Simulation summary

[HSE] cubic MnUBa₂S₆ (Fm3̄m, cubic): theoretical band gap = 1.32 eV
[HSE] tetragonal Al₄GaAs₄Sb (I4̄m2, tetragonal): theoretical band gap = 1.62 eV
[GW (G₀W₀@r²SCAN)] monoclinic CdSnMg₂Se₄ (C2/m, monoclinic), fixed Mg₂SnZnSe₄ cell: theoretical band gap = 0.89 eV
[DFT-LDA] orthorhombic Zr₂PbBaO₆ (Amm2, orthorhombic): theoretical band gap = 3.38 eV
[r²SCAN] tetragonal In₄SbSe₃ (I4/mmm, tetragonal): theoretical band gap = 0.00 eV
[sX-LDA] triclinic ZnCd₂Mg₂S₅ (P1, triclinic), P1 site ordering, fraction of unlike pairs = 50%: theoretical band gap = 2.63 eV
[r²SCAN+rVV10] SnTa2S2Se4 (P3m1): theoretical band gap = 0.00 eV
[GGA-PBEsol] orthorhombic NiYb₂BaO₅ (Immm, orthorhombic), +0.75% axial strain in the [001] direction (remark: 4f levels left out): theoretical band gap = 0.00 eV
[GGA-PBEsol] monoclinic Bi₂Sr₂O₂Se₃ (C2/m, monoclinic), biaxially strained by -1.5% in the (001) plane: theoretical band gap = 1.01 eV
[MS-PBEl] Al4BN4As (R3m), at 1 GPa: theoretical band gap = 0.00 eV
[HSE] rhombohedral TiInTlKCl₆ (R3, rhombohedral), biaxially strained by +2% in the (112̄0) plane: theoretical band gap = 2.66 eV
[r²SCAN] TiNbCo2Cu (Cmmm): theoretical band gap = 0.00 eV
[HSE] PtMn7 (P-6m2): theoretical band gap = 0.00 eV
[mBEEF] tetragonal Cu₂GeP₂ (I4̄2d, tetragonal), fixed Cu₂SiP₂ cell: theoretical band gap = 0.00 eV
[HSE] triclinic SnInCuTeSe₃ (P1, triclinic), +1.2% axial strain in the [010] direction: theoretical band gap = 1.26 eV
[GGA-PBEsol] tetragonal SnAu₅Sb (P4/mmm, tetragonal): theoretical band gap = 0.00 eV
[HISS+SOC] Nb, biaxially strained by +0.8% in the (110) plane: theoretical band gap = 0.00 eV; vs observed: unstrained Nb (Im-3m): band gap = 0 eV (a metal, no gap)
[r²SCANh] rhombohedral SnSc₂CdO₆ (R3, rhombohedral): theoretical band gap = 4.09 eV
[HSE] monoclinic ordered Mo₀.₂₅W₀.₇₅Rh₂ (Cm, monoclinic), atomic ordering with Imm2 symmetry: theoretical band gap = 0.00 eV
[vdW-DF-cx] hexagonal FeMn₃ (P6₃/mmc, hexagonal): theoretical band gap = 0.00 eV
[AM05] Au2In2S3Te (C2): theoretical band gap = 0.67 eV
[HSE] cubic TlY₃ (Pm3̄m, cubic), biaxially strained by +1.5% in the (111) plane: theoretical band gap = 0.00 eV
[HISS] hexagonal AuW₄GeC₂ (P6̄m2, hexagonal), fixed Cr₄AuGeC₂ cell: theoretical band gap = 0.00 eV
[GGA-PBEsol] monoclinic HgZn₃Mg₆S₂Te₈ (Cm, monoclinic), biaxially strained by -1% in the (100) plane: theoretical band gap = 0.48 eV